Simulation summary

formula  space group  case  method  remark  result
HI_ads on ruthenium (0001)  -  -  rev-vdW-DF2  some starts fell apart, so it may be short-lived  shortest I-Ru distance (adsorbate I, surface Ru) 2.68 Å; r(I–H) within the adsorbate 1.68 Å
β-Si3N4  P63/m  Mg on Si's site, charge 0, Cs symmetry, local vibrational mode: the 2nd highest of 6, mostly of atoms other than the defect's Mg  DFT (r2SCAN)  a nearby empty level may soften the modes too much; may lie within the host's longitudinal optical band  harmonic wavenumber ν̃ 1155 cm-1
amorphous SiO2 with 4.1 OH per nm²  -  reaction O-H* + O-Hf(NEt2)3* → (O)2Hf(NEt2)2* + HNEt2 (later ligand exchange; following O-H* + Hf(NEt2)4 → O-Hf(NEt2)3* + HNEt2; the grafted Hf is bonded to one O of the surface), 1.45 nm² cell  HSE06-D3(BJ)//r2SCAN+rVV10  not checked against measurements; one patch of a glass that a learned potential made  reaction energy to separated products at the most favourable site found -0.17 eV
orthorhombic-phase (100) Hf0.5Zr0.5O2 on top of a-SiO2  -  O atom (bonded to 2 Hf at 1.97 to 2.64 Å and 1 Zr at 2.03 Å; 2.7 Å from the defect's centre; 3.1 Å into the orthorhombic Hf0.5Zr0.5O2 from the interface) at an O vacancy (charge 0; 5.7 Å into the orthorhombic Hf0.5Zr0.5O2 from the interface) in a stack  PBEsol ΔSCF on HSE06 geometries  atoms' shifts narrowly missed their lab check; one small model of the interface; the alloy is an ordered stand-in  core-level O 1s binding-energy shift (relative to the mean line inside the orthorhombic Hf0.5Zr0.5O2 without the defect) -0.63 eV; initial-state part of the O 1s shift (relative to the mean line inside the orthorhombic Hf0.5Zr0.5O2 without the defect) -0.45 eV; final-state binding-energy shift ΔE_final of O 1s w.r.t. the interior average of defect-free o-phase Hf0.5Zr0.5O2 -0.18 eV
amorphous form of InGaZnO4  -  In atom (with a share of the trapped electrons; neighbours O at 2.17, 2.18, 2.22 and 2.25 Å; nearest metal In at 2.94 Å; 3.19 Å from the defect) at interstitial H (charge -1; as a hydroxyl; nearest metals Zn at 2.2 Å, Ga at 2.2 Å, Ga at 2.6 Å, Zn at 2.8 Å and In at 3.1 Å)  HSE06 ΔSCF on r2SCAN geometries  not checked against measurements; a learned potential made the glass; metals trap two of the electrons, and in HSE06 such forms are almost never as stable as charge +1; includes a lasting rearrangement of the glass; without the cell's charged background, about 0.2 eV higher per unit of positive charge  ΔBE(In 3d) relative to the In mean in the defect-free film -0.10 eV
the coincidence interface of Pnma NiSi(010) with two sheets of graphene  -  matched at 4:21 surface cells, rotated by 12.6°, graphene strained by 2.4% and 1%  RPBE+D4  the same calculation in r2SCAN missed its lab check; an idealized interface; a lower structure may exist  thermodynamic work of adhesion 0.42 J/m2; work of separation with each face keeping its interfacial atoms 0.44 J/m2
Pt(111)/a-SiO2/Pt(111) stack  -  interface 1  LAK  one small model of the interface; run without spin; the same calculation in HSE06 failed its lab check on electron barriers  p-type Schottky barrier height (Fermi level to oxide VBM) 3.02 eV
Rh(CH3)(CO)2 adsorbed on Rh(111)  -  -  optB88-vdW//rev-vdW-DF2  the same calculation in rev-vdW-DF2 missed its lab check  formation energy (reference phases: Rh(s), CH4(g), H2O(g), H2(g)) 2.84 eV
monoclinic HfO2  P21/c  interstitial C, net spin 1 μB at charge -3 and 0 μB at charge -4, in a metastable form at charge -4  DFT (r2SCAN)  one charge is never the lowest (negative U); the same atoms are lower as another defect; such barriers missed their lab check, and real ones can be far lower  ΔEb for electron capture, q = -3 (classical, from potential energy curves along the configuration coordinate) 0.04 eV; Marcus-theory energy barrier to electron capture, initial charge -3 0.04 eV
stepwise complex formation reaction [YCl(H2O)7]²⁺ + Cl⁻ ⇌ [YCl2(H2O)6]⁺ + H2O in aqueous medium  -  -  PBE0-D3(BJ)/SMD//B3LYP-D4 with 12 explicit outer waters  the same calculation in ωB97M-V/SMD missed its lab check; the method's mean absolute error on like measurements is 2.2 log units; a species may have a lower form  log10 of the association constant at 25 °C -3.7
bare W(100)  -  one impact of a neutral 15 eV He atom, incident along the normal, on a line that passes 0.70 Å from W at the top and 1.64 Å from W 1.5 Å below the top, slab at 0 K, depths below the host's highest atom, negative above it  r2SCAN molecular dynamics  one trajectory, not a mean  nearest-neighbor distance dNN of the projectile at 13.9 fs 1.65 Å; nearest-neighbor distance dNN of the projectile at 16.6 fs 2.02 Å; nearest-neighbor distance dNN of the projectile at 24.4 fs 1.99 Å; nearest-neighbor distance dNN of the projectile at 32 fs 2.61 Å; nearest-neighbor distance dNN of the projectile at 39.5 fs 2.91 Å; nearest-neighbor distance dNN of the projectile at 46.9 fs 3.84 Å
zinc-blende GaP  F-43m  vacancy on P's site, charge +1, no free-carrier scattering, 1e20 defects/cm³, 300 K, relaxation-time approximation  r2SCAN + T-matrix and Boltzmann transport  this method missed its lab check on dopants that give free carriers; the defect's scattering is probably a little low; a lower structure may have been missed; this charge state may not be the stable one; rough, as an atom is too loosely held to be harmonic  ν at 50% cumulative κL 2.2 THz; MFP below which phonons contribute 50% of the lattice thermal conductivity 59 nm
amorphous mixed oxide of indium, gallium and zinc in the atomic proportions 3:2:1  -  O atom (bonded to 2 In and 1 Ga at 1.78 to 2.30 Å), defect-free, quenched sample 2  DFT (r2SCAN)  such values missed their lab check; a learned potential made the glass  ¹⁷O QCC (C_Q) 4.82 MHz; EFG tensor asymmetry 0.47
Pca2_1 Hf0.5Zr0.5O2 (101) slab in vacuum (8 cation layers)  -  polar axis c, Hf and Zr in alternate planes, at -1.5% biaxial strain, with 1 × (OH⁻ added on the positive face and H⁺ added on the negative face) per 36 Å² cell  r2SCAN+rVV10  not checked against measurements  average metal–oxygen bond distance for O bonded to 2 cations at the negatively poled surface 1.97 Å; mean Bader charge qB of oxygen with 2 cation neighbours at the negatively polarised face -1.24 e; average metal–oxygen bond distance for O bonded to 3 cations at the negatively poled surface 2.13 Å; mean Bader charge qB of oxygen with 3 cation neighbours at the negatively polarised face -1.32 e; mean bond distance to the cations for 2-coordinate OH on the negatively polarised face 2.22 Å; average Bader charge qB of OH bridging 2 cations on the negatively polarised face -0.71 e
single Ir atom on Se-deficient freestanding monolayer 1T-PtSe2, with a closest pair of Se atoms removed from the top and bottom surfaces  -  where it lands  r2SCAN+rVV10  -  q_Bader(Ir) 0.06 e; Ir magnetic moment (Hirshfeld) 0.82 μ_B; M_tot 1 μ_B; shortest iridium–platinum distance 2.48 Å
pristine Mo(110)  -  reaction [C4H7O]* + Mo(NtBu)2(NMe2)2 → NMe2* + [C4H7O]Mo(NtBu)2(NMe2)* (Mo(NtBu)2(NMe2)2 = bis(tert-butylimido)bis(dimethylamido)molybdenum) at a full inhibitor layer of butanal (bound by butanal → C4H7O* + ½ H2; 5.9 per nm²), less one molecule per cell,, 1.54 nm² cell, gas at 10 Pa  transition-state theory on r2SCAN+rVV10  not checked against measurements; from a constrained structure, not a true saddle; the final products' energy is unknown; with estimated vibrations  base-10 logarithm of the per-site net rate in s⁻¹ at 150 °C, assuming no competing reactions -65.6; base-10 logarithm of the per-site net rate in s⁻¹ at 250 °C, assuming no competing reactions -54.3; base-10 logarithm of the per-site net rate in s⁻¹ at 350 °C, assuming no competing reactions -46.6
(100) crystal plane of beta-phase ZrF4, as a surface  -  reaction ZrBr3* + F* → Zr vacancy + ZrFBr3(g) at a top Zr atom (originally bonded to 6 F), 1.54 nm² cell  RPBE//r2SCAN+rVV10  not checked against measurements; a state may be metastable  etch product desorption energy -0.70 eV
C substituting for Si at the Σ9 (221)[1-10] symmetric tilt grain boundary in fluorite CoSi2  -  substituting on the most open Si site, one solute atom per 1.27 nm²  DFT (r2SCAN)  not checked against measurements  solute binding energy relative to a substitutional site in bulk CoSi2, negative if bound -0.08 eV
one In atom on free-standing monolayer h-BN with a single N vacancy  -  where it lands from above, in a periodic sheet of 71 atoms  r2SCAN+rVV10  -  highest occupied level relative to vacuum on the atom side -4.10 eV; ε_LUMO relative to E_vac on the atom's side -2.63 eV
monoclinic (P21/c) Hf0.5Zr0.5O2 with Ge on 6.25% of the cation sites  -  clamped to the polar phase's (111) plane at +1% biaxial strain, in its own lowest orientation, one quasi-random Hf15Zr15Ge2O64 cell  r2SCAN+rVV10  the monoclinic phase is strongly distorted  mean Bader net atomic charge on germanium 2.51 e; mean Bader net atomic charge on hafnium 2.73 e; mean Bader net atomic charge on zirconium 2.69 e; mean Bader net atomic charge on oxygen -1.35 e
aqueous [Cu(CO3)(H2O)2]⁻  -  T-shaped, singlet, ligand bound by 1 O; ligand, in any protonation state: carbonate  B3LYP-D4/C-PCM with no outer waters  -  O–H bond length of the H with the most positive partial charge 0.972 Å; zero-point energy correction 167.6 kJ/mol; CN of Cu 3
monoclinic gallia  -  nearest-neighbor O_i–O_i pair, charge -2, atom: O with 4 Ga at 1.92 to 2.19 Å and 1 O at 2.25 Å, 2.3 Å from the defect  PBEsol ΔSCF on r2SCAN geometries  such values missed their lab check  O 1s binding energy shift with respect to the corresponding site in the pristine bulk -1.20 eV; ΔEB(O 1s) relative to the perfect-crystal O site average -1.09 eV
gaseous RhO⁻  -  triplet, anion of: rhodium monoxide  B2GP-PLYP-D3(BJ)//ωB97X-D3(BJ)  the singlet is spin-contaminated, so the true gap is probably about twice this  electronic energy difference (singlet minus triplet) 0.31 eV
wurtzite zinc(II) oxide  P6_3mc, hexagonal  Cr_Zn, charge +2, spin 1, about C3v symmetry, nucleus: Zn with 4 O at 1.93 to 2.13 Å, 3.27 Å from the atom with the most spin, mean of 3 alike  DD-PBE0 on HSE06 geometries  the isotropic part lacks core polarization  a_iso(⁶⁷Zn) 1.96 MHz; axial component (A∥ − A_iso)/2 of the ⁶⁷Zn hyperfine tensor 0.26 MHz